Calculated properties

Q: What does HSE06-D3(BJ)//r2SCAN+rVV10 with a CCSD(T) cluster correction give for the reaction SiHCl3(g) + H* → SiHCl2* + HCl(g) (exchange with a surface group; the two bonds swap partners) at a surface Si atom on H-covered Si(111) (1.15 nm² cell) (remark: not checked against measurements)?
A: The initial-state adsorption energy ΔE_ads (negative if energetically favourable) is -0.33 eV, the final-state energy with the by-product desorbed, referenced to the isolated reactants is 0.48 eV, the energy of the adsorbed products relative to the separated reactants, prior to desorption is 0.28 eV and the ΔE_des (gaseous product) is 0.20 eV.

Task: estimate the RPBE//r2SCAN+rVV10 result for the reaction O-SiMe3* + O3 → O-SiMe2(OOOMe)* (oxidant's insertion; following O-H* + SiMe3(NMe2) → O-SiMe3* + HNMe2; the grafted Si is bonded to one O of the surface) on alpha-cristobalite SiO2 (101) surface, single silanol coverage 4.9 /nm² (1.63 nm² cell) (remark: not checked against measurements).
Answer: binding energy before reaction (negative if bound) 0.12 eV, overall reaction energy, from the separated reactants to the product -2.15 eV and reaction energy at the most stable site found, from separated reactants to product -2.22 eV

Task: estimate the rev-vdW-DF2//r2SCAN+rVV10 result for the etch step Cl2(g) → Cl (held as an anion, near the surface but with no covalent bond to it) + Cl (on 1 S) (Cl2 breaking its Cl-Cl bond) on monolayer MoS2 (1.40 nm² cell) (remark: not checked against measurements).
Answer: initial-state adsorption energy E_ads (negative values indicate binding) -0.27 eV and reaction energy ΔE_r from the isolated reactants to the product 0.76 eV

Task: estimate the r2SCAN+rVV10 result for the etch step *ZnBr + HBr(g) → *ZnBr-Br + H (on 1 O) (HBr splitting its H-Br bond; once the site has reacted with 1 HBr) on bare amorphous InGaZnO4 (at a site with one Zn that starts bonded to O at 1.95, O at 2.03, O at 2.04 and Br at 2.41 Å, 1.16 nm² cell) (remark: not checked against measurements; one patch of a glass that a learned potential made).
Answer: binding energy of the reactant to the surface (negative if bound) -0.34 eV and energy of the product state with respect to the non-interacting reactants -0.90 eV

Q: What does r2SCAN+rVV10 give for the reaction CoCp(CO)2 → Co(C5H5)(CO)* + CO* (dissociative adsorption) on unpassivated Rh(111) surface (0.99 nm² cell) (remark: not checked against measurements; r2SCAN+rVV10's magnetism here may be an artefact)?
A: The binding energy before reaction (negative if bound) is -3.26 eV, the overall reaction energy, from the separated reactants to the product is -3.92 eV and the reaction energy at the most stable site found, from separated reactants to product is -3.99 eV.

Task: estimate the HSE06-D3(BJ)//r2SCAN+rVV10 result for the etch step (*Ge)2(*GeF)SiF + HF(g) → (*Ge)(*GeF)SiF2 + *GeH (HF breaking the Si-Ge back bond) on F-covered Si0.5Ge0.5(100) surface (2×1, 1 F on each dimer atom) (at the Si that starts bonded to F at 1.59, Ge at 2.38, Ge at 2.38 and Ge at 2.46 Å, whose 2.38 Å bond breaks, 1.22 nm² cell) (remark: not checked against measurements; one random arrangement of the alloy).
Answer: binding energy of the reactant to the surface (negative if bound) -0.48 eV and energy of the product state with respect to the non-interacting reactants -0.55 eV

Task: estimate the rev-vdW-DF2//r2SCAN+rVV10 result for the reaction Mo(CO)6 → Mo(CO)5* + CO* (dissociative adsorption) on unpassivated W(110) surface (1.13 nm² cell) (remark: not checked against measurements).
Answer: binding energy before reaction (negative if bound) -4.44 eV and overall reaction energy, from the separated reactants to the product -5.12 eV

Task: estimate the RPBE//r2SCAN+rVV10 result for the reaction Si3H8(g) → Si2H5* + SiH3* (dissociative adsorption) at the two atoms of one dimer (bare Ge and bare Ge) on otherwise Cl-terminated Ge(001)-(2×1) (2.56 nm² cell) (remark: not checked against measurements).
Answer: binding energy before reaction (negative if bound) 0.25 eV and reaction energy at the most stable site found, from separated reactants to product -0.80 eV

Task: estimate the rev-vdW-DF2//r2SCAN+rVV10 result for the reaction SiH4(g) → SiH3* + H* (dissociative adsorption; SiH3 goes to the As atom and H to the Ga atom) at the two atoms of one dimer (bare Ga and bare As) on bare GaAs (001) face with the α variant of the centered 4×4 reconstruction (the dimer is the middle one of its block, 1.28 nm² cell) (remark: not checked against measurements).
Answer: binding energy before reaction (negative if bound) -0.27 eV and overall reaction energy, from the separated reactants to the product -0.34 eV

Q: What does ωB97M-V//r2SCAN+rVV10 with a CCSD(T) cluster correction give for the reaction N-Si(SiCl3)Cl2* + NH3 → N-Si(SiCl3)Cl(NH2)* + HCl (co-reactant's ligand exchange; following N-H* + Si2Cl6 → N-Si(SiCl3)Cl2* + HCl; the grafted Si is bonded to one NH of the surface; SiCl3 = trichlorosilyl) on β-Si3N4 (0001) surface with NH2 and NH densities of 6.0 and 6.0 nm⁻², respectively (1.50 nm² cell) (remark: not checked against measurements)?
A: The binding energy before reaction (negative if bound) is -0.47 eV, the energy change on going from the separated reactants to the separated products is 0.34 eV, the ΔE_rxn from the separated reactants to the adsorbed products, prior to desorption is 0.09 eV and the energy required to desorb the gaseous product is 0.25 eV.

Task: estimate the HSE06-D3(BJ)//r2SCAN+rVV10 result for the etch step Cl2(g) → Cl (on 1 Hf and 1 O) + Cl (on 1 Hf) (Cl2 breaking its Cl-Cl bond) on bare monoclinic HfO2(-111) (1.31 nm² cell) (remark: not checked against measurements).
Answer: initial-state adsorption energy E_ads (negative values indicate binding) -0.66 eV and reaction energy ΔE_r from the isolated reactants to the product -0.99 eV

Q: What does RPBE//r2SCAN+rVV10 give for the etch step *NH + HBr(g) → Br (held as an anion, near the surface but with no covalent bond to it) + *NH-H (HBr splitting its H-Br bond) on TiN(111), with a full layer of NH in the places of the next N (0.93 nm² cell) (remark: not checked against measurements)?
A: The initial-state adsorption energy E_ads (negative values indicate binding) is 0.05 eV and the reaction energy ΔE_r from the isolated reactants to the product is -0.49 eV.

Task: estimate the ωB97M-V//r2SCAN+rVV10 result for the ligand transfer F* + TiCl4 → Cl* + TiFCl3, which hands Cl to a top Zn atom (originally bonded to 4 F and 1 O) on fluorinated wurtzite ZnO(10-10), with 11.9 F per nm² (1.34 nm² cell) (remark: not checked against measurements; a ligand has nearly transferred in the adsorbed state; the surface is metastable, as it has a lower form).
Answer: initial-state adsorption energy E_ads (negative values indicate binding) -1.59 eV

Task: estimate the ωB97M-V//r2SCAN+rVV10 result for the reaction Mg(C5H5)2(g) + H* → MgC5H5* + C5H6(g) (exchange with a surface group; the molecule's C atom bonds to the surface group's H atom, and the rest of the molecule stays on the surface) at a surface N atom on H-terminated AlN(000-1) (H on three top atoms in four, 1.00 nm² cell) (remark: not checked against measurements).
Answer: binding energy before reaction (negative if bound) -0.86 eV, energy change on going from the separated reactants to the separated products -0.11 eV and ΔE_rxn from the separated reactants to the adsorbed products, prior to desorption 0.22 eV

Q: What does ωB97M-V//r2SCAN+rVV10 with a CCSD(T) cluster correction give for the reaction SiCl2(g) + CH3* → CH2(SiHCl2)* (insertion in a surface bond) at a surface C atom at a step's edge on otherwise H-covered 4H-SiC(0001) with bilayer steps (a neighbouring C bears H, 2.62 nm² cell) (remark: not checked against measurements)?
A: The binding energy before reaction (negative if bound) is -0.42 eV and the overall reaction energy, from the separated reactants to the product is -1.54 eV.

Task: estimate the r2SCAN+rVV10 result for the etch step *TiF2 + HCl(g) → *TiF2-Cl + H (on 1 F) (HCl splitting its H-Cl bond) on fluorinated anatase TiO2(101), with 5.2 terminal F and 5.2 bridging F per nm² (1.16 nm² cell) (remark: not checked against measurements).
Answer: binding energy of the reactant to the surface (negative if bound) -0.22 eV and energy of the same dissociation (from the separated reactants to its lowest product found, which may be bonded otherwise than in the equation) 0.72 eV

Q: What does RPBE//r2SCAN+rVV10 give for the etch step *Ti + *OH + HCl(g) → *Ti-Cl + H2O(g) (HCl turning OH into H2O, with its Cl going to Ti; once the site has reacted with 1 HCl) on TiO2 termination of the clean tetragonal SrTiO3(001) surface (1.21 nm² cell) (remark: not checked against measurements)?
A: The initial-state adsorption energy E_ads (negative values indicate binding) is -0.31 eV, the energy change of reaction, separated reactants to products after desorption is -0.01 eV, the most favorable ΔE_r among the sites examined, with reactants and products both at infinite separation is 0.02 eV and the ΔE_rxn (separated reactants → adsorbed products, before desorption) is -0.41 eV.

Q: What does HSE06-D3(BJ)//r2SCAN+rVV10 give for the reaction SiH4(g) → SiH3* + H* (dissociative adsorption; SiH3 goes to the In adatom and H to the In rest atom) at an adatom and the nearest rest atom (bare In and bare In) on clean InN(0001)-2×2 with In adatoms (1.30 nm² cell) (remark: not checked against measurements)?
A: The binding energy before reaction (negative if bound) is -0.55 eV.

Q: What does rev-vdW-DF2//r2SCAN+rVV10 give for the etch step CF4(g) → CF3 (on 1 Ir) + F (on 1 Ir) (CF4 breaking its C-F bond) on (111)-oriented iridium with a clean surface (1.02 nm² cell) (remark: not checked against measurements)?
A: The initial-state adsorption energy E_ads (negative values indicate binding) is -0.14 eV and the reaction energy ΔE_r from the isolated reactants to the product is -0.08 eV.

Task: estimate the r2SCAN+rVV10 result for the reaction O-Hf(NEtMe)3* + H2O → O-Hf(NEtMe)2(OH)* + HNEtMe (co-reactant's ligand exchange; following O-H* + Hf(NEtMe)4 → O-Hf(NEtMe)3* + HNEtMe; the grafted Hf is bonded to one O and two OH of the surface) on hydroxylated α-Al2O3(0001), with 15.3 bridging OH per nm² (1.37 nm² cell) (remark: not checked against measurements).
Answer: binding energy before reaction (negative if bound) -0.66 eV, energy change on going from the separated reactants to the separated products -0.72 eV, energy change from the separated reactants to the separated products, at the energetically preferred site found -0.81 eV, ΔE_rxn from the separated reactants to the adsorbed products, prior to desorption -1.30 eV and energy required to desorb the gaseous product 0.57 eV

Q: What does HSE06-D3(BJ)//r2SCAN+rVV10 give for the ligand transfer F* + HCl → Cl* + HF, which hands Cl to a top Al atom (originally bonded to 5 F) on AlF3 in amorphous form (1.39 nm² cell) (remark: not checked against measurements; one site of one small amorphous model)?
A: The initial-state adsorption energy E_ads (negative values indicate binding) is -0.74 eV, the energy change of reaction, separated reactants to products after desorption is 0.23 eV, the ΔE_rxn (separated reactants → adsorbed products, before desorption) is 0.10 eV and the E_des(product) is 0.13 eV.

Task: estimate the rev-vdW-DF2//r2SCAN+rVV10 result for the reaction B(C2H5)3(g) + H* → B(C2H5)2* + C2H6(g) (exchange with a surface group; the molecule's C atom bonds to the surface group's H atom, and the rest of the molecule stays on the surface) at a surface N adatom on H-covered 2×2 GaN(0001) with adsorbed N adatoms (1.05 nm² cell) (remark: not checked against measurements).
Answer: binding energy before reaction (negative if bound) -1.21 eV, energy change on going from the separated reactants to the separated products -1.29 eV, ΔE_rxn from the separated reactants to the adsorbed products, prior to desorption -1.58 eV and energy required to desorb the gaseous product 0.29 eV